- 16-formula-unit anatase TiO$_{2}$ cell containing 1 Ca_Ti and 2 F_O, lowest in energy of the arrangements tried, relaxed to σ$_{ij}$ = 0, P$\bar{4}$m2 space group, indexed on the ideal anatase cell with a ≤ b: GGA-PBEsol (remark: the same calculation in r2SCAN+rVV10 missed its lab check) wavenumber of the soft transverse optical phonon polarised along a 160 cm-1, soft-mode wavenumber along b 160 cm-1, ω$_{soft}$ (E ∥ c) 257 cm-1, soft-mode share of the a-axis lattice permittivity 0.10, soft-mode fraction of the ionic dielectric constant along b 0.10, relative contribution of the soft mode to the lattice dielectric constant along c 0.11